Calculated properties

[r2SCAN+rVV10] freestanding Hf0.5Zr0.5O2 membrane with (-111) faces and 5 cation layers, derived from the monoclinic P21/c polymorph, Hf and Zr on alternate atomic planes, top and bottom surfaces each with 4 × (2 F in place of one O) per 44 Å² cell (remark: not checked against measurements; the k-mesh can miss a band edge): ionisation energy on the higher-vacuum-level side = 9.96 eV, ionization energy of the surface with the lower vacuum level = 9.91 eV, electron affinity (EA) at the higher-vacuum-level face = 5.52 eV, electron affinity of the surface with the lower vacuum level = 5.47 eV, calculated band gap (counting any surface states) = 4.4 eV
[r2SCAN+rVV10] suspended 4-cation-layer-thick TiO2 membrane cut parallel to the (101) plane of anatase (I41/amd), 2×1 cell, with 1 × (O replaced by 2 F) on each face per 39 Å² cell (remark: not checked against measurements; the k-mesh can miss a band edge): mean IE of the two faces = 8.83 eV, mean of the top- and bottom-surface EAs = 6.03 eV, calculated band gap (counting any surface states) = 2.8 eV
[one-shot HSE06 on r2SCAN+rVV10 orbitals and geometries] freestanding ZrO2 membrane with (100) faces and 6 cation layers, derived from the monoclinic P21/c polymorph, 1 O replaced by NH on each surface per 28 Å² cell (remark: not checked against measurements; sensitive to the arrangement of H; the k-mesh can miss a band edge): mean IE of the two faces = 6.83 eV, mean of the top- and bottom-surface EAs = 1.67 eV, calculated band gap (counting any surface states) = 5.2 eV
[r2SCAN+rVV10] a free-standing (10-10) film of 6 cation layers cut from wurtzite (P63mc) ZnO, 2×1 cell, with 2 HF taken up on each face per 34 Å² cell (remark: the same calculation in HSE06 missed its lab check; sensitive to the arrangement of H; the k-mesh can miss a band edge): depth of the bulk valence band maximum below the average of the two surface vacuum levels = 8.07 eV
[r2SCAN+rVV10] (010)-oriented freestanding β-Ga2O3 (C2/m) film 9 cation layers thick, 12.2 x 3.0 x 5.8 Å reference cell for hkl, uncovered surfaces (remark: not checked against measurements; the k-mesh can miss a band edge): mean IE of the two faces = 6.75 eV, mean of the top- and bottom-surface EAs = 4.87 eV, calculated band gap (counting any surface states) = 1.9 eV
[r2SCAN+rVV10] antipolar o-HfO2 (001) film (Pbca, freestanding, 6 cation layers thick), Miller indices referred to a 10.0 × 5.2 × 5.0 Å cell, under +1.5% biaxial strain, clean surfaces (remark: not checked against measurements; the k-mesh can miss a band edge): mean IE of the two faces = 7.23 eV, mean of the top- and bottom-surface EAs = 3.15 eV, calculated band gap (counting any surface states) = 4.1 eV